Computed values

| Formula | Space group | Theory | Result |
|---|---|---|---|
| GaZnHf | P-6m2 | r2SCAN | Hf 5d partial density of states at the Fermi level per eV per Hf atom 0.73; Zn 3d partial density of states at the Fermi level per eV per Zn atom 0.018; Ga 4s partial density of states at the Fermi level per eV per Ga atom 0.011; Ga 4p partial density of states at the Fermi level per eV per Ga atom 0.12 |
| BaCu2In3 | P6/mmm | r2SCAN | Ba 5d partial density of states at the Fermi level per eV per Ba atom 0.44; Cu 3d partial density of states at the Fermi level per eV per Cu atom 0.088; In 5s partial density of states at the Fermi level per eV per In atom 0.058; In 5p partial density of states at the Fermi level per eV per In atom 0.38 |
| PdSbSe4 | C2/m | r2SCAN+rVV10 | Pd 4d partial density of states at the Fermi level per eV per Pd atom 0.58; Sb 5s partial density of states at the Fermi level per eV per Sb atom 0.39; Sb 5p partial density of states at the Fermi level per eV per Sb atom 0.088; Se 4p partial density of states at the Fermi level per eV per Se atom 0.65 |
| PdTi4 | I4/mmm | r2SCAN | Ti 3d partial density of states at the Fermi level per eV per Ti atom 0.87; Pd 4d partial density of states at the Fermi level per eV per Pd atom 0.15 |
| Bi2Ti3Zr2 | C2/m | r2SCAN | Zr 4d partial density of states at the Fermi level per eV per Zr atom 0.39; Ti 3d partial density of states at the Fermi level per eV per Ti atom 0.67; Bi 6s partial density of states at the Fermi level per eV per Bi atom 0.009; Bi 6p partial density of states at the Fermi level per eV per Bi atom 0.077 |
| Mg3NaRb4F12 | Im-3m | r2SCAN | F 2p partial density of states at the Fermi level per eV per F atom 1.08 |
| La2YAl2 | Immm | r2SCAN | La 5d partial density of states at the Fermi level per eV per La atom 0.71; La 4f partial density of states at the Fermi level per eV per La atom 0.065; Y 4d partial density of states at the Fermi level per eV per Y atom 0.59; Al 3p partial density of states at the Fermi level per eV per Al atom 0.27 |
| Mo6VNb | Amm2 | r2SCAN | Nb 4d partial density of states at the Fermi level per eV per Nb atom 0.29; V 3d partial density of states at the Fermi level per eV per V atom 0.53; Mo 4d partial density of states at the Fermi level per eV per Mo atom 0.39 |
| Zn10Cu2Zr | Fmmm | r2SCAN | Zr 4d partial density of states at the Fermi level per eV per Zr atom 0.98; Cu 3d partial density of states at the Fermi level per eV per Cu atom 0.078; Zn 3d partial density of states at the Fermi level per eV per Zn atom 0.007 |
| Pd2IrCa8 | Cm | r2SCAN | Ca 3d partial density of states at the Fermi level per eV per Ca atom 0.40; Ir 5d partial density of states at the Fermi level per eV per Ir atom 0.20; Pd 4d partial density of states at the Fermi level per eV per Pd atom 0.064 |
| IrGdK2O6 | Fm-3m | r2SCAN | Gd 5d partial density of states at the Fermi level per eV per Gd atom 0.088; Gd 4f partial density of states at the Fermi level per eV per Gd atom 0.041; Ir 5d partial density of states at the Fermi level per eV per Ir atom 1.57; O 2p partial density of states at the Fermi level per eV per O atom 0.45 |
| SnPdMg3 | Pmma | r2SCAN | Pd 4d partial density of states at the Fermi level per eV per Pd atom 0.083; Sn 5s partial density of states at the Fermi level per eV per Sn atom 0.063; Sn 5p partial density of states at the Fermi level per eV per Sn atom 0.43 |
| Ni8BP2 | C2/m | r2SCAN | Ni 3d partial density of states at the Fermi level per eV per Ni atom 0.46; B 2p partial density of states at the Fermi level per eV per B atom 0.17; P 3p partial density of states at the Fermi level per eV per P atom 0.22 |
| MnAuTe4 | C2/m | r2SCAN+rVV10 | Mn 3d partial density of states at the Fermi level per eV per Mn atom 0.27; Au 5d partial density of states at the Fermi level per eV per Au atom 0.086; Te 5s partial density of states at the Fermi level per eV per Te atom 0.014; Te 5p partial density of states at the Fermi level per eV per Te atom 0.44 |
| Pd2La3Ge4 | C2/m | r2SCAN | La 5d partial density of states at the Fermi level per eV per La atom 0.59; La 4f partial density of states at the Fermi level per eV per La atom 0.068; Pd 4d partial density of states at the Fermi level per eV per Pd atom 0.26; Ge 4s partial density of states at the Fermi level per eV per Ge atom 0.014; Ge 4p partial density of states at the Fermi level per eV per Ge atom 0.42 |
| Co5MnSc6 | Immm | r2SCAN | Sc 3d partial density of states at the Fermi level per eV per Sc atom 0.31; Mn 3d partial density of states at the Fermi level per eV per Mn atom 0.091; Co 3d partial density of states at the Fermi level per eV per Co atom 0.14 |
| Mg3RhIn | Cmcm | r2SCAN | Rh 4d partial density of states at the Fermi level per eV per Rh atom 0.35; In 5s partial density of states at the Fermi level per eV per In atom 0.036; In 5p partial density of states at the Fermi level per eV per In atom 0.66 |
| Ga2VNb3C2 | P3m1 | r2SCAN | Nb 4d partial density of states at the Fermi level per eV per Nb atom 0.66; V 3d partial density of states at the Fermi level per eV per V atom 1.15; Ga 4s partial density of states at the Fermi level per eV per Ga atom 0.004; Ga 4p partial density of states at the Fermi level per eV per Ga atom 0.15; C 2p partial density of states at the Fermi level per eV per C atom 0.063 |
| HfRaAs2 | R-3m | r2SCAN+rVV10 | Ra 6d partial density of states at the Fermi level per eV per Ra atom 0.13; Hf 5d partial density of states at the Fermi level per eV per Hf atom 0.13; As 4s partial density of states at the Fermi level per eV per As atom 0.001; As 4p partial density of states at the Fermi level per eV per As atom 0.13 |
| InHf4C2S | P-6m2 | r2SCAN | Hf 5d partial density of states at the Fermi level per eV per Hf atom 0.29; In 5s partial density of states at the Fermi level per eV per In atom 0.025; In 5p partial density of states at the Fermi level per eV per In atom 0.096; C 2p partial density of states at the Fermi level per eV per C atom 0.021; S 3p partial density of states at the Fermi level per eV per S atom 0.018 |
| TbNiIn | P-62m | r2SCAN | Tb 5d partial density of states at the Fermi level per eV per Tb atom 1.05; Ni 3d partial density of states at the Fermi level per eV per Ni atom 0.59; In 5s partial density of states at the Fermi level per eV per In atom 0.032; In 5p partial density of states at the Fermi level per eV per In atom 0.87 |
| IrCo2Pa | P4/mmm | r2SCAN | Pa 6d partial density of states at the Fermi level per eV per Pa atom 0.17; Pa 5f partial density of states at the Fermi level per eV per Pa atom 0.24; Co 3d partial density of states at the Fermi level per eV per Co atom 0.60; Ir 5d partial density of states at the Fermi level per eV per Ir atom 0.24 |
| Y5In2Ge | I4/mcm | r2SCAN | Y 4d partial density of states at the Fermi level per eV per Y atom 1.00; In 5s partial density of states at the Fermi level per eV per In atom 0.015; In 5p partial density of states at the Fermi level per eV per In atom 0.25; Ge 4s partial density of states at the Fermi level per eV per Ge atom 0.005; Ge 4p partial density of states at the Fermi level per eV per Ge atom 0.074 |
| Mg8In3Ga2 | Cmmm | r2SCAN | In 5s partial density of states at the Fermi level per eV per In atom 0.11; In 5p partial density of states at the Fermi level per eV per In atom 0.52; Ga 4s partial density of states at the Fermi level per eV per Ga atom 0.035; Ga 4p partial density of states at the Fermi level per eV per Ga atom 0.52 |
| Zn4CdSc5 | P4/mmm | r2SCAN | Sc 3d partial density of states at the Fermi level per eV per Sc atom 1.23; Cd 4d partial density of states at the Fermi level per eV per Cd atom 0.019; Zn 3d partial density of states at the Fermi level per eV per Zn atom 0.021 |
| Co5Ge2 | P6_3cm | r2SCAN | Co 3d partial density of states at the Fermi level per eV per Co atom 0.97; Ge 4s partial density of states at the Fermi level per eV per Ge atom 0.044; Ge 4p partial density of states at the Fermi level per eV per Ge atom 0.23 |
| Au3Y | P6_3/mmc | r2SCAN | Y 4d partial density of states at the Fermi level per eV per Y atom 0.58; Au 5d partial density of states at the Fermi level per eV per Au atom 0.080 |
| Ni2Nb3 | I4/mmm | r2SCAN | Nb 4d partial density of states at the Fermi level per eV per Nb atom 0.86; Ni 3d partial density of states at the Fermi level per eV per Ni atom 0.52 |
| AlGa2Co3 | P4/mmm | r2SCAN | Co 3d partial density of states at the Fermi level per eV per Co atom 0.44; Ga 4s partial density of states at the Fermi level per eV per Ga atom 0.010; Ga 4p partial density of states at the Fermi level per eV per Ga atom 0.11; Al 3p partial density of states at the Fermi level per eV per Al atom 0.11 |
| Ni7Cr | P4/mmm | r2SCAN | Cr 3d partial density of states at the Fermi level per eV per Cr atom 1.00; Ni 3d partial density of states at the Fermi level per eV per Ni atom 1.31 |
| NiScGe | Pnma | r2SCAN | Sc 3d partial density of states at the Fermi level per eV per Sc atom 0.48; Ni 3d partial density of states at the Fermi level per eV per Ni atom 0.44; Ge 4s partial density of states at the Fermi level per eV per Ge atom 0.012; Ge 4p partial density of states at the Fermi level per eV per Ge atom 0.30 |
| Sn4ZnPt3Ba2 | P-4m2 | r2SCAN | Ba 5d partial density of states at the Fermi level per eV per Ba atom 0.50; Pt 5d partial density of states at the Fermi level per eV per Pt atom 0.26; Zn 3d partial density of states at the Fermi level per eV per Zn atom 0.011; Sn 5s partial density of states at the Fermi level per eV per Sn atom 0.039; Sn 5p partial density of states at the Fermi level per eV per Sn atom 0.51 |